{"formula": "Al3CuY", "sg": "I4mm", "xc": "r2SCAN", "imaginary part of the dielectric constant due to interband transitions at 3 eV": 18, "imaginary part of the dielectric constant due to interband transitions at 5 eV": 6.9}
{"formula": "Zr2NbSn", "sg": "P4/mmm", "xc": "r2SCAN", "imaginary part of the dielectric constant due to interband transitions at 0.5 eV": 48, "imaginary part of the dielectric constant due to interband transitions at 0.75 eV": 41, "imaginary part of the dielectric constant due to interband transitions at 1 eV": 31, "imaginary part of the dielectric constant due to interband transitions at 1.25 eV": 34, "imaginary part of the dielectric constant due to interband transitions at 1.5 eV": 28, "imaginary part of the dielectric constant due to interband transitions at 2 eV": 22}
{"formula": "O6Pd2Sb", "sg": "P42/mnm", "xc": "r2SCAN", "imaginary part of the dielectric constant due to interband transitions at 3 eV": 6.9, "imaginary part of the dielectric constant due to interband transitions at 5 eV": 6.2}
{"formula": "La2PdSn3", "sg": "Pmm2", "xc": "r2SCAN", "imaginary part of the dielectric constant due to interband transitions at 3 eV": 12, "imaginary part of the dielectric constant due to interband transitions at 5 eV": 8.2}
{"formula": "Ba4I2SiTe", "sg": "P2/m", "xc": "r2SCAN+rVV10", "imaginary part of the dielectric constant due to interband transitions at 0.5 eV": 3.1, "imaginary part of the dielectric constant due to interband transitions at 0.75 eV": 3.6, "imaginary part of the dielectric constant due to interband transitions at 1 eV": 3.8, "imaginary part of the dielectric constant due to interband transitions at 1.25 eV": 4.4, "imaginary part of the dielectric constant due to interband transitions at 1.5 eV": 3.4, "imaginary part of the dielectric constant due to interband transitions at 2 eV": 3.3}
{"formula": "AlCu2Ti", "sg": "P63/mmc", "xc": "r2SCAN", "imaginary part of the dielectric constant due to interband transitions at 3 eV": 13, "imaginary part of the dielectric constant due to interband transitions at 5 eV": 8.4}
{"formula": "VAl14", "sg": "P42/mnm", "xc": "r2SCAN", "imaginary part of the dielectric constant due to interband transitions at 3 eV": 19, "imaginary part of the dielectric constant due to interband transitions at 5 eV": 3.3}
{"formula": "GaRh5Sc6", "sg": "Immm", "xc": "r2SCAN", "imaginary part of the dielectric constant due to interband transitions at 0.5 eV": 148, "imaginary part of the dielectric constant due to interband transitions at 0.75 eV": 64, "imaginary part of the dielectric constant due to interband transitions at 1 eV": 32, "imaginary part of the dielectric constant due to interband transitions at 1.25 eV": 19, "imaginary part of the dielectric constant due to interband transitions at 1.5 eV": 14, "imaginary part of the dielectric constant due to interband transitions at 2 eV": 7.5}